First-principles data

- Mn₂PtNi₅ (Cmmm): PBEsol net magnetization 1.15 μB per atom
- Cd₄Cr₆O₁₃ (I4̄3m): PBE+U net magnetization 0.78 μB per atom
- FeCoMn₂ (F4̄3m), (111) plane strained biaxially by -2%: PBE net magnetization 1.70 μB per atom
- Nb₂Co₃Ag (R3̄m), uniaxial [11̄00] strain of -1.5%: PBE (remark: doubtful) net magnetization 0.79 μB per atom
- InZnVO₄ (P222₁): PBE+U net magnetization 0.14 μB per atom
- TlFe₅O₈ (C2/m): PBE+U net magnetization 0.50 μB per atom
- K₄NiFe₂O₆ (C2/m): PBE+U net magnetization 0.00 μB per atom
- VPtS4 (P2/m): r2SCAN+rVV10 net magnetization 0.19 μB per atom
- Eu₃Sb₅O₁₂ (I4̄3m): r2SCAN0 net magnetization 0.90 μB per atom
- Li₄Fe₃CoO₈ (R3̄m): LDA net magnetization 0.19 μB per atom
- CsFe2SiAs (I4mm), +1% biaxial strain in the (001) plane: PBEsol net magnetization 0.47 μB per atom
- Sr4Mg3FeF16 (Cm): r2SCAN net magnetization 0.17 μB per atom